CrMn2B6 [Immm, orthorhombic]
functional: r2SCAN
resistivity–mean free path product along the worst axis: 78.2 ×10⁻¹⁶ Ω m²

Ta6NiSn2 [P-62m, hexagonal]
functional: r2SCAN
resistivity–mean free path product along the worst axis: 42.1 ×10⁻¹⁶ Ω m²

Sr2Pd3CuGa4 [P-4m2]
functional: r2SCAN
resistivity–mean free path product along the worst axis: 23.6 ×10⁻¹⁶ Ω m²

Sr3PtAg [P21/c, monoclinic]
functional: r2SCAN
resistivity–mean free path product along the worst axis: 53.7 ×10⁻¹⁶ Ω m²

SrCr2As2 [I4/mmm]
functional: r2SCAN
resistivity–mean free path product along the worst axis: 52.1 ×10⁻¹⁶ Ω m²

Ti5FeIr4 [P4/mmm, tetragonal]
functional: r2SCAN
resistivity–mean free path product along the worst axis: 12.1 ×10⁻¹⁶ Ω m²
spin polarization of the current: 20 %

Ni5RhTe12 [C2/m]
functional: r2SCAN+rVV10
resistivity–mean free path product along the worst axis: 36.5 ×10⁻¹⁶ Ω m²

Ta2Ga3 [C2/m, monoclinic]
functional: r2SCAN
resistivity–mean free path product along the worst axis: 22.3 ×10⁻¹⁶ Ω m²

CaPtGaSn [Cmc21, orthorhombic]
functional: r2SCAN
resistivity–mean free path product along the worst axis: 25.2 ×10⁻¹⁶ Ω m²

Ti4Co3Ir [R-3m]
functional: r2SCAN
resistivity–mean free path product along the worst axis: 14.0 ×10⁻¹⁶ Ω m²
spin polarization of the current: 28 %

ScZnGaGe [Pmmm]
functional: r2SCAN
resistivity–mean free path product along the worst axis: 10.8 ×10⁻¹⁶ Ω m²

Ti2MoAl2 [C2/m, monoclinic]
functional: r2SCAN
resistivity–mean free path product along the worst axis: 19.9 ×10⁻¹⁶ Ω m²